Calculated properties

## Tl₂VO₄(AsO₄) (Amm2, no. 38)
r²SCAN+rVV10 results
net spin moment: 0.00 μB/atom

## Sr₇CuIr₁₆O₄₈ (strontium copper iridium oxide) (P31m, no. 157)
r2SCAN results
net spin moment: 0.10 μB/atom

## weberite-type La₃TaO₇ (Cmcm, no. 63)
r²SCANh results
net spin moment: 0.00 μB/atom

## intermetallic KSc₅Ir₄Au₂ (P4/mmm, no. 123)
PBEsol results
net spin moment: 0.00 μB/atom

## NaSn₆Ge₂₄MoTe₃₂ (Cm, no. 8)
r²SCAN+rVV10 results
remark: the magnetic order is undecided
net spin moment: 0.05 μB/atom

## Hf₅BN₄ (I4/m, no. 87)
r2SCAN results
net spin moment: 0.00 μB/atom

## Ra₂PoO₄ (I4/mmm, no. 139)
r2SCAN results
net spin moment: 0.00 μB/atom

## olivine-type CaYGaO₄
HSE06 results
net spin moment: 0.00 μB/atom

## Pb₁₅RhS₃₂ (lead rhodium sulfide) (I4, no. 79)
HSE06 results
net spin moment: 0.01 μB/atom

## NbMo₂Ga₂B₄ (niobium molybdenum gallium boride) (Immm, no. 71)
r2SCAN results
net spin moment: 0.00 μB/atom

## intermetallic ZrPt₅Al (P4/mmm, no. 123)
PBEsol results
net spin moment: 0.00 μB/atom

## LiYO2 (Pnma)
r2SCAN results
net spin moment: 0.00 μB/atom

## TlCo₃S₅ (thallium cobalt sulfide) (P2₁/m, no. 11)
r²SCAN+rVV10 results
net spin moment: 0.00 μB/atom

## CuAl₂PS₂ (I4̄m2, no. 119)
r2SCAN results
net spin moment: 0.00 μB/atom

## TiAl₂Ge (titanium aluminum germanide) (I4/mmm, no. 139)
LDA results
net spin moment: 0.00 μB/atom

## WNi₁₂Sn₂Te₂ (tungsten nickel tin telluride) (Amm2, no. 38)
PBEsol results
net spin moment: 0.00 μB/atom